At the PET-MAD-S 1.6 (machine-learned potential) level, neutral antisite Cu on the Mg sublattice (site 1 of 3) in GaCuMg6O8 (P4/mmm) (32-atom cell, from the pure elements) shows a formation energy of 4.37 eV.